Calculated properties

Q: What does AM05+U give for MgTlInZnF6 in F-43m, cubic?
A: The ΔH_mix relative to MgTl2ZnF6 (Fm-3m) and MgIn2ZnF6 (Fm-3m) is -0.096 meV atom⁻¹.